DFT results

compound  space group  case  theory  remark  E_surf [J m-2]
CaNi2In2  C2/m  (010) surface, 8.0 Å film  r2SCAN+rVV10  -  1.27
MnFe₂Ge  F-43m, #216  (110) surface plane, 4.0-Å-thick slab  HSE  doubtful: it includes the strain energy of another functional's geometry  1.11
NiAg₂Al₄  I4mm, #107  (100) surface plane, 7.1-Å-thick slab  GGA-PBEsol  doubtful: the cells may differ in a second way, such as a distortion that only some of them made, so their differences needn't come from the stated change  1.25
CoCuO₃  R-3, #148  (11-20) surface plane, 9.7-Å-thick slab  r²SCAN  doubtful  1.01
Sc₂Mn₂Ga₂C  C2/m, #12  (100) surface plane, 13.0-Å-thick slab  HSE  doubtful: it includes the strain energy of another functional's geometry  -1.19
Sc₂C (discandium carbide)  P-3m1, #164  (10-10) surface plane, 14.2-Å-thick slab  r²SCAN  doubtful: the cells may differ in a second way, such as a distortion that only some of them made, so their differences needn't come from the stated change  1.63
Ti₂BN  Cmcm, #63  (001) surface plane, 4.5-Å-thick slab  PET-MAD-S 1.6 (machine-learned potential)  -  3.25
LiBaP  P-6m2  (11-20) surface, 4.4 Å film  MACE-MPA-0 (machine-learned potential)  -  0.48
NbVSi  Pnma, #62  (001) surface plane, 11.8-Å-thick slab  r²SCAN  -  2.94
RuAgCu₂  P3m1, #156  (11-20) surface plane, 4.0-Å-thick slab  HSE  doubtful: it includes the strain energy of another functional's geometry  1.41
Fe2PtNi  R-3m  (10-10) surface, 6.8 Å film  HSE  doubtful: it includes the strain energy of another functional's geometry  1.71
ZrTi3C2S2  P3m1  (11-20) surface, 4.8 Å film  LDA  doubtful: it includes the strain energy of another functional's geometry  2.66
Sc5ZrSb6  C2/m  (010) surface, 18.4 Å film  GGA-PBEsol  -  1.16
Sr₂Pd₂Ga  Immm, #71  (100) surface plane, 8.6-Å-thick slab  MACE-MPA-0 (machine-learned potential)  -  0.66
Zr₂BiO₂  I4/mmm, #139  (101) surface plane, 7.1-Å-thick slab  r²SCAN  -  1.13
Cr₈Rh  I4/mmm, #139  (101) surface plane, 8.1-Å-thick slab  OFR2  doubtful: it includes the strain energy of another functional's geometry  3.29
MgLa₂O₄  Cmce, #64  (110) surface plane, 7.5-Å-thick slab  PET-OMat-S (machine-learned potential)  -  1.10
VHf₂NbC₄  C2/m, #12  (010) surface plane, 4.7-Å-thick slab  r²SCAN  doubtful: it includes the strain energy of another functional's geometry  3.54
AgCu2Al  Pmmn  (001) surface, 14.0 Å film  vdW-DF-C09  -  1.53
RuRh₃  P6₃/mmc, #194  (10-10) surface plane, 9.3-Å-thick slab  HSE  doubtful: it includes the strain energy of another functional's geometry  2.40
PbSeO₄ (lead(II) selenate)  P2₁/c, #14  (001) surface plane, 7.0-Å-thick slab  GGA-PBEsol  -  0.24
W₅As₄  I4/m, #87  (110) surface plane, 13.6-Å-thick slab  r2SCAN+SOC  doubtful: it includes the strain energy of another functional's geometry  1.05
Ta₂WMoP₄  P-6m2, #187  (11-20) surface plane, 4.9-Å-thick slab  r2SCAN+rVV10  -  2.57
Mg₄ZrZn₅  P4/mmm, #123  (110) surface plane, 9.1-Å-thick slab  HSE  doubtful: it includes the strain energy of another functional's geometry  0.92
CsICl₆  R-3m, #166  (11-20) surface plane, 20.0-Å-thick slab  GGA-PBEsol  -  0.02
SrAu₂ZnGa  I-4m2, #119  (100) surface plane, 6.4-Å-thick slab  r2SCAN+D4  -  1.01
V₅Al₂  C2/m, #12  (001) surface plane, 6.6-Å-thick slab  r²SCAN  -  2.64
Sr₂CaAu  Pnma, #62  (100) surface plane, 11.9-Å-thick slab  GGA-PBEsol  -  0.60
Y₂InN  Cmcm, #63  (001) surface plane, 7.2-Å-thick slab  TM  doubtful: it includes the strain energy of another functional's geometry  1.20
ScPd2Ga  P63/mmc  (10-10) surface, 11.1 Å film  PET-MAD-S 1.6 (machine-learned potential)  -  1.86
SrMg4  I4/m  (100) surface, 10.8 Å film  HSE  doubtful: it includes the strain energy of another functional's geometry  0.50
β-zinc molybdenum oxide  -  (110) surface plane, 3.6-Å-thick slab  HSE  -  0.43